Compound; Symmetry; System; Functional; Result; lab value
SiSe₂; I4̄2d, No. 122; -; r2SCAN; "D_calc 3.89 g/cm3; decomposition energy ΔEd (compound minus competing phases) 17 meV atom⁻¹; cohesive energy per atom 3.75 eV atom⁻¹"; "SiSe2 (Ibam): density 3.65 g/cm³; SiSe2 (phase not stated): cohesive energy 3.61 eV per atom (heats of formation)"
NaPrSnSe₃; Imm2, No. 44; -; r2SCAN+rVV10; "D_calc 5.26 g/cm3; decomposition energy ΔEd (compound minus competing phases) 32 meV atom⁻¹"; -
Mg₃Si(BO₃)₂(CO₃)₂; R3̄, No. 148; -; r2SCAN+rVV10; "D_calc 3.26 g/cm3; decomposition energy ΔEd (compound minus competing phases) 25 meV atom⁻¹; cohesive energy per atom 6.17 eV atom⁻¹"; -
Mg4VS5; I4/m; -; r2SCAN+rVV10; "D_calc 2.98 g/cm3; decomposition energy ΔEd (compound minus competing phases) 29 meV atom⁻¹; cohesive energy per atom 4.36 eV atom⁻¹"; -
Al₉Sb₇Te₃; Imm2, No. 44; -; r2SCAN+rVV10; "D_calc 4.15 g/cm3; decomposition energy ΔEd (compound minus competing phases) 28 meV atom⁻¹; cohesive energy per atom 3.48 eV atom⁻¹"; -
ScIn₂S₄; Cmmm, No. 65; -; r2SCAN+rVV10; "D_calc 4.31 g/cm3; decomposition energy ΔEd (compound minus competing phases) 69 meV atom⁻¹; cohesive energy per atom 4.32 eV atom⁻¹; D(EF) 0.13 per eV per atom"; -
LiYSnBi; P4/nmm; -; r2SCAN; "D_calc 6.97 g/cm3; decomposition energy ΔEd (compound minus competing phases) 70 meV atom⁻¹; cohesive energy per atom 3.49 eV atom⁻¹; D(EF) 0.44 per eV per atom"; -
TmPdGa₂; Cmcm, No. 63; -; r2SCAN; "D_calc 9.69 g/cm3; decomposition energy ΔEd (compound minus competing phases) -37 meV atom⁻¹; D(EF) 0.35 per eV per atom"; -
Sr₂Bi₂ZnTi₃O₁₂; P4₂cm, No. 101; -; r2SCAN; "D_calc 6.20 g/cm3; cohesive energy per atom 5.57 eV atom⁻¹"; -
D023 MgAg₃; I4/mmm, No. 139; -; r2SCAN; "D_calc 8.29 g/cm3; decomposition energy ΔEd (compound minus competing phases) -8 meV atom⁻¹; cohesive energy per atom 2.71 eV atom⁻¹; D(EF) 0.24 per eV per atom"; -
CaNbO2F; Ama2; -; r2SCAN; "D_calc 4.72 g/cm3; decomposition energy ΔEd (compound minus competing phases) 89 meV atom⁻¹; cohesive energy per atom 6.25 eV atom⁻¹"; -
TiTeS; P3m1, No. 156; -; r2SCAN+rVV10; "D_calc 4.90 g/cm3; decomposition energy ΔEd (compound minus competing phases) 15 meV atom⁻¹; cohesive energy per atom 4.69 eV atom⁻¹; D(EF) 0.33 per eV per atom"; -
Hf₆Se₂S; P3̄m1, No. 164; spin-paired calculation; r2SCAN; "D_calc 11.44 g/cm3; cohesive energy per atom 6.13 eV atom⁻¹; D(EF) 0.267 per eV per atom"; -
Ba3MgTe2S3; Imm2; -; r2SCAN+rVV10; "D_calc 4.51 g/cm3; decomposition energy ΔEd (compound minus competing phases) 146 meV atom⁻¹; cohesive energy per atom 4.32 eV atom⁻¹"; -
NaPb₂LaSnSe₅; P1, No. 1; -; r2SCAN; "D_calc 6.27 g/cm3; decomposition energy ΔEd (compound minus competing phases) 15 meV atom⁻¹; cohesive energy per atom 3.81 eV atom⁻¹"; -
Sr6TeO6F6; R-3; -; r2SCAN; "D_calc 4.67 g/cm3; cohesive energy per atom 5.17 eV atom⁻¹"; -